Compound & Case & Theory & Remark & Shortest adsorbate-to-substrate N–Ru bond distance [Å] & d(N–O) in the adsorbate [Å] \\
\hline
NO* on C₂H₅-precovered Ru(0001), 4.9 C₂H₅ nm⁻² & in-plane cell area 1.02 nm² & rev-vdW-DF2 & the layer has a lower arrangement that the search missed; the search may have missed a lower arrangement of the layer & 2.01 & 1.25 \\